1. hydroxylated MgO(111), with 13.1 bridging OH per nm², Cl atom (bonded to Hf; accepting an H bond from O; one of 4 alike) of intact adsorbed HfCl4, coverage 1.09 per nm²: r2SCAN on r2SCAN+rVV10 geometries Bader effective charge of chlorine in the ground state -0.67 e, net Bader charge of the core-ionized chlorine atom, core-hole charge included 0.06 e, core-hole-induced increase in the adsorbate's Bader electron count (overestimates CT) 0.17, peak-to-peak variation of the initial-state chlorine 2p3/2 shift among like atoms 0.09 eV
2. N on the O site of an amorphous HfO$_{2}$ film stacked between Pt(111) electrodes, 0.9 Å from the terminating plane of the electrode at interface 1, local bonding 2 Hf + 1 Pt, density per area 9.9×10¹³ cm⁻²: PBEsol (remark: one site in one model; the defect moves or rebonds away from this site; includes a wider rearrangement of the stack; not checked against measurements) formation energy at the metal gate Fermi level, chemical potentials from N$_{2}$ and O$_{2}$ molecules 2.77 eV
3. bare RuAl(110), surface Ru atom (bonded to 6 Al and 4 Ru, and to I of the adsorbate; level with the adsorbate-free surface's top heavy atom; one of 4 alike) beside intact adsorbed TiI4, coverage 1.00 per nm²: r2SCAN+rVV10 (remark: partly dissociated, with a bond stretched by over 18%; at best metastable, as a reacted form is lower) smallest bond length d(Ru–Al) 2.52 Å, d$_{max}$(Ru–Al) 2.62 Å, d$_{min}$(Ru–Ru) 2.94 Å, longest Ru-Ru bond distance 3.03 Å, ruthenium–iodine bond distance to the adsorbate 2.66 Å
4. clean (0001) face of Al$_{2}$O$_{3}$ in the alpha phase, C atom (bonded to H, 2 C and N; one of 2 alike) of intact adsorbed SiH3(NiPr2), adsorption density 0.73 nm⁻²: HSE06 ΔSCF on r2SCAN+rVV10 geometries (remark: its lab check passed, but had no case like this; at best metastable, as a reacted form is lower) C 1s XPS peak position on a binding-energy scale zeroed at the adsorbate-free surface's vacuum level and calibrated with one measured line 291.26 eV
5. β-Ga$_{2}$O$_{3}$ (C2/m) containing W_Ga defects at 9.5×10²⁰ cm⁻³ (2.5% of all Ga sites), ordered neutral dopants, site CN = 6 (O neighbors), undoped-host lattice (r2SCAN), w/o SOC: r2SCAN (remark: the same calculation in HSE06 missed its lab check; dopant states pin the Fermi level, so the carrier count is an estimate) theoretical bandgap shift upon doping, measured between the host-like band edges 0.108 eV
6. F-terminated m-ZrO$_{2}$($\bar{1}$11) (18.0 F nm⁻²), reaction Zr(CH3)* + 3 F* → Zr vacancy + ZrF3(CH3)(g) at a top Zr atom (originally bonded to already come out onto the surface, 6.4 Å from its site, and has 6 F), on a reconstructed surface, cell area 1.33 nm²: r2SCAN+rVV10 (remark: not checked against measurements; includes a rearrangement of the surface; the surface has many rebuilt forms, and lower ones may exist; the surface is metastable, as it has a lower form) desorption energy (E$_{des}$) of the etch product 2.56 eV
7. formation of IrH(CH$_{3}$O)(acac) from Ir(acac) and CH$_{3}$OH via gas-phase oxidative addition, acac: acetylacetonate: transition-state theory with Eckart tunneling on ωB97M-V//ωB97X-D3(BJ) (remark: this method missed its lab check on rates; in ωB97M-V at 300 °C it's limited by collisions, so only an upper bound; overstated, as the saddle lies below the reactants; may be far slower at low pressure) log10(k$_{∞}$/cm³ molecule⁻¹ s⁻¹) at 100 °C -9.4, log10(k$_{∞}$/cm³ molecule⁻¹ s⁻¹) at 200 °C -9.3, log10(k$_{∞}$/cm³ molecule⁻¹ s⁻¹) at 300 °C -9.4, log10(k$_{∞}$/cm³ molecule⁻¹ s⁻¹) at 400 °C -9.7
8. gaseous TaCl4(OiPr)⁻, doublet, anion of: tetrachloro(isopropoxo)tantalum: ωB97X-D3(BJ) E$_{ZPE}$ 2.808 eV
9. rutile TiO$_{2}$ with 1 Ti replaced by La and 1 by Sb in a supercell of 8 formula units, lowest in energy of the configurations sampled, zero-stress C2 structure, undistorted rutile axes a ≤ b, monodomain at 0 K with strain held fixed: LDA (remark: the same calculation in r2SCAN+rVV10 missed its lab check; the rutile cell is partly reconstructed; functionals give different forms of the rutile cell; the cell is polar, so this may be a frozen ferroelectric's response; undoped rutile TiO2 comes out much too soft) lowest eigenvalue of ε(0) 22.7, intermediate principal value of the static permittivity tensor 38.2, max. principal static k-value 72.1
10. SiF$_{2}$(OSiH$_{3}$)⁺ → SiF(OSiH$_{3}$)⁺ + F (gas phase): ωB97M-V//ωB97X-D3(BJ) (remark: not checked against measurements) dissociation energy at 0 K 6.14 eV
11. monoclinic (P21/c) HfO2 with Y on 6.25% of the cation sites and Nb on 6.25% of the cation sites, clamped to the polar phase's (001) plane at -2% biaxial strain, in its own lowest orientation, one quasi-random Hf28Y2Nb2O64 cell: r2SCAN+rVV10 average Z*$_{Born}$(Y) 3.98 e, average Z*$_{Born}$(Hf) 5.17 e, average Z*$_{Born}$(Nb) 6.19 e, average Z*$_{Born}$(O) -2.58 e
12. gas-phase dissociation SnEt2Cl⁻ → SnEt2⁻ + Cl: ωB97M-V//ωB97X-D3(BJ) (remark: not checked against measurements) dissociation energy at 0 K 4.60 eV